Calculated properties

ordered Mg$_{0.5}$Zn$_{0.5}$GeAs$_{2}$ (Pc, No. 7) by HSE => lowest ω$_{opt}$(Γ) (< 0 if imaginary) 55.34 cm⁻¹